Computed values

At the DD-RSH-CAM level, Li on In's site in InAl3As4 [P-43m] (an ordered alloy) shows a distance from the Li atom to its nearest neighbour, As (charge 0) of 2.44 Å, a displacement of the Li atom from the lattice site (charge 0) of 0.05 Å, a distance from the Li atom to its nearest neighbour, As (charge -1) of 2.43 Å and a displacement of the Li atom from the lattice site (charge -1) of 0.04 Å.